DFT results

huntite-type TbAl3(BO3)4 by r2SCAN → rms atomic displacement of terbium per Cartesian direction at 0 K 0.032 Å, rms atomic displacement of aluminum per Cartesian direction at 0 K 0.042 Å, rms atomic displacement of boron per Cartesian direction at 0 K 0.049 Å, rms atomic displacement of oxygen per Cartesian direction at 0 K 0.052 Å
half-Heusler TbNiSb (F-43m, cubic) by r2SCAN → rms atomic displacement of terbium per Cartesian direction at 0 K 0.032 Å, rms atomic displacement of nickel per Cartesian direction at 0 K 0.045 Å, rms atomic displacement of antimony per Cartesian direction at 0 K 0.034 Å
Er2Mn2O7 (Fd-3m) by r²SCAN+U → rms atomic displacement of erbium per Cartesian direction at 0 K 0.032 Å, rms atomic displacement of manganese per Cartesian direction at 0 K 0.033 Å, rms atomic displacement of oxygen per Cartesian direction at 0 K 0.051 Å
CuP2O6 (C2/c) by r2SCAN → rms atomic displacement of copper per Cartesian direction at 0 K 0.043 Å, rms atomic displacement of phosphorus per Cartesian direction at 0 K 0.041 Å, rms atomic displacement of oxygen per Cartesian direction at 0 K 0.062 Å
double perovskite Sr2InTaO6 by r2SCAN → rms atomic displacement of strontium per Cartesian direction at 0 K 0.041 Å, rms atomic displacement of indium per Cartesian direction at 0 K 0.031 Å, rms atomic displacement of tantalum per Cartesian direction at 0 K 0.026 Å, rms atomic displacement of oxygen per Cartesian direction at 0 K 0.059 Å
Sr4GeN4 (P21/c) by r2SCAN → rms atomic displacement of strontium per Cartesian direction at 0 K 0.041 Å, rms atomic displacement of germanium per Cartesian direction at 0 K 0.036 Å, rms atomic displacement of nitrogen per Cartesian direction at 0 K 0.061 Å
In2 O6 Sc1 V1 (R3, rhombohedral) by r²SCAN+U → rms atomic displacement of scandium per Cartesian direction at 0 K 0.040 Å, rms atomic displacement of indium per Cartesian direction at 0 K 0.033 Å, rms atomic displacement of vanadium per Cartesian direction at 0 K 0.037 Å, rms atomic displacement of oxygen per Cartesian direction at 0 K 0.055 Å
Rb2CeO3 (C2/m) by r2SCAN → rms atomic displacement of rubidium per Cartesian direction at 0 K 0.052 Å, rms atomic displacement of cerium per Cartesian direction at 0 K 0.033 Å, rms atomic displacement of oxygen per Cartesian direction at 0 K 0.064 Å
Co2MnSn (Fm-3m) by r2SCAN → rms atomic displacement of cobalt per Cartesian direction at 0 K 0.039 Å, rms atomic displacement of manganese per Cartesian direction at 0 K 0.040 Å, rms atomic displacement of tin per Cartesian direction at 0 K 0.032 Å
Cr1 Nb4 Si3 (I4/mcm, tetragonal) by r2SCAN → rms atomic displacement of niobium per Cartesian direction at 0 K 0.032 Å, rms atomic displacement of chromium per Cartesian direction at 0 K 0.040 Å, rms atomic displacement of silicon per Cartesian direction at 0 K 0.045 Å
Al4 Ni1 O8 Zn1 (R3m, rhombohedral) by r²SCAN+U → rms atomic displacement of zinc per Cartesian direction at 0 K 0.038 Å, rms atomic displacement of nickel per Cartesian direction at 0 K 0.040 Å, rms atomic displacement of aluminum per Cartesian direction at 0 K 0.042 Å, rms atomic displacement of oxygen per Cartesian direction at 0 K 0.049 Å
C4 K1 La1 N8 Si1 (P21212, orthorhombic) by r2SCAN → rms atomic displacement of potassium per Cartesian direction at 0 K 0.072 Å, rms atomic displacement of lanthanum per Cartesian direction at 0 K 0.035 Å, rms atomic displacement of silicon per Cartesian direction at 0 K 0.046 Å, rms atomic displacement of carbon per Cartesian direction at 0 K 0.063 Å, rms atomic displacement of nitrogen per Cartesian direction at 0 K 0.072 Å